Simulation summary

1. ScTa2S4 in Imm2: r²SCAN (remark: metallic, and in good metals electrons carry most of the heat) K/μ 1.73, longitudinal speed of sound 5.27 km/s, transverse sound velocity 3.01 km/s, average speed of sound 3.35 km/s, Debye temperature (Θ_D) 377 K, minimum lattice thermal conductivity κ_min 0.90 W/(m·K)
2. Ca2Pt6Si3 in P-62m: r²SCAN (remark: metallic, and in good metals electrons carry most of the heat) K/μ 3.12, longitudinal speed of sound 4.28 km/s, transverse sound velocity 2.03 km/s, average speed of sound 2.28 km/s, Debye temperature (Θ_D) 261 K, minimum lattice thermal conductivity κ_min 0.69 W/(m·K)
3. Ru2AuGa3 in P4/mmm: r²SCAN (remark: metallic, and in good metals electrons carry most of the heat) K/μ 3.21, longitudinal speed of sound 4.66 km/s, transverse sound velocity 2.19 km/s, average speed of sound 2.46 km/s, Debye temperature (Θ_D) 301 K, minimum lattice thermal conductivity κ_min 0.85 W/(m·K)
4. CsGaSiO4 in P6_3: r²SCAN K/μ 1.88, longitudinal speed of sound 5.37 km/s, transverse sound velocity 3.00 km/s, average speed of sound 3.33 km/s, Debye temperature (Θ_D) 390 K, minimum lattice thermal conductivity κ_min 0.97 W/(m·K)
5. Cs3BiO3 in P2_13: r2SCAN+rVV10 K/μ 2.62, longitudinal speed of sound 2.36 km/s, transverse sound velocity 1.19 km/s, average speed of sound 1.33 km/s, Debye temperature (Θ_D) 132 K, minimum lattice thermal conductivity κ_min 0.29 W/(m·K)
6. YPd2Al2 in P4/nmm: r²SCAN (remark: metallic, and in good metals electrons carry most of the heat) K/μ 5.26, longitudinal speed of sound 4.73 km/s, transverse sound velocity 1.84 km/s, average speed of sound 2.09 km/s, Debye temperature (Θ_D) 236 K, minimum lattice thermal conductivity κ_min 0.67 W/(m·K)
7. MgHfPt2Bi2 in I-42d: r²SCAN (remark: metallic, and in good metals electrons carry most of the heat) K/μ 2.55, longitudinal speed of sound 3.65 km/s, transverse sound velocity 1.85 km/s, average speed of sound 2.08 km/s, Debye temperature (Θ_D) 218 K, minimum lattice thermal conductivity κ_min 0.51 W/(m·K)
8. CaCoTeO6 in Cc: r2SCAN+U K/μ 1.94, longitudinal speed of sound 6.38 km/s, transverse sound velocity 3.52 km/s, average speed of sound 3.93 km/s, Debye temperature (Θ_D) 508 K, minimum lattice thermal conductivity κ_min 1.4 W/(m·K)